Computed values

We ran PBEsol on r2SCAN geometries on substitutional Si on the Ta site in amorphous Ta50C25N25 (sample mean, one value per site) (remark: not checked against measurements; a learned potential made the glass; some hops don't start from their lowest state; some hops differ from the host atom's; sites were chosen for an easy hop of the host's atom) and found that its binding energy with an adjacent tantalum vacancy, positive when binding is favorable is 0.22 eV and its vacancy-assisted diffusion activation energy measured from the Ta self-diffusion value (difference of migration barriers, less the binding to the vacancy) is -1.58 eV.

We ran PBEsol on r2SCAN geometries on substitutional Au on the Ta site in amorphous Cu50Ta50 (sample mean, one value per site) (remark: not checked against measurements; a learned potential made the glass; only 2 sites gave a value; sites were chosen for an easy hop of the host's atom) and found that its binding energy with an adjacent tantalum vacancy, positive when binding is favorable is 0.01 eV and its Em (hop into adjacent Ta vacancy) is 0.48 eV.

We ran DFT-r2SCAN on substitutional Sn on the Ta site in amorphous Cu50Ta50 (sample mean, one value per site) (remark: not checked against measurements; a learned potential made the glass; only 2 sites gave a value; sites were chosen for an easy hop of the host's atom) and found that its binding energy with an adjacent tantalum vacancy, positive when binding is favorable is 0.36 eV and its Em (hop into adjacent Ta vacancy) is 0.27 eV.

When substitutional Rh on the Ta site in amorphous Ni50Ta50 (sample mean, one value per site) is calculated with DFT-r2SCAN (remark: not checked against measurements; a learned potential made the glass; only 2 sites gave a value; sites were chosen for an easy hop of the host's atom), the binding energy with an adjacent tantalum vacancy, positive when binding is favorable is -0.44 eV and the Em (hop into adjacent Ta vacancy) is 0.61 eV.